Computed values

Formula & Symmetry & Functional & Γ-point frequency of the computational cell's topmost phonon branch [1/cm] & Mixing energy relative to BaPdTe and BaPdSe in the P63/mmc structure [meV atom⁻¹] \\
\hline
Ba4Pd4TeSe3 & Imm2 & r²SCAN & 168.9 & 7.585 \\